First-principles data

Q: What does HSE give for pyrite-type NiSe2 [Pa-3]?
A: The calculated smallest direct gap is 1.60 eV.

Q: What does GW (G0W0@r2SCAN) give for MgZn2BeO4 [I-42m]?
A: The calculated smallest direct gap is 4.81 eV, the Z factor at the valence band edge is 0.78, the quasiparticle renormalization factor Z at the CBM is 0.84, the calculated energy gap including spin-orbit interaction is 4.80 eV and the calculated lowest direct bandgap including spin-orbit interaction is 4.80 eV.